Simulation summary

| Crystal | Symmetry | Theory | Computed band gap [eV] |
|---|---|---|---|
| Al₃P₂As | P-4m2, tetragonal | HSE06 | 2.1 |